First-principles data

| compound | system | functional | remark | ¹⁷O QCC (C_Q) [MHz] |
|---|---|---|---|---|
| InGaZnO4 (amorphous) | O atom (bonded to 3 Ga at 1.86 to 1.88 Å), defect-free, melt-quenched sample 5 | r2SCAN with semicore states | such values missed their lab check; a learned potential made the glass | 5.70 |